Calculated properties

formula & symmetry & theory & result \\
\hline
LiMg$_{2}$NpO$_{6}$ (lithium magnesium neptunium oxide) & R3 & r²SCAN shifted to the HSE06 gap+SOC & E$_{onset}$ (direct absorption, α = 1/μm) 2.80 eV; theoretical optical absorption onset relative to E$_{g}$ 0.01 eV; E$_{onset}$ (direct absorption, α = 10/μm) 4.12 eV; α at 589 nm (direct transitions only) 0.00 per μm; ideal PCE at 0.5 μm absorber thickness (direct transitions only) 6.7 % \\
Rb3At2Br & Immm & r²SCAN+rVV10 & shortest Rb–Br bond length 3.46 Å; shortest Rb–At bond length 3.66 Å \\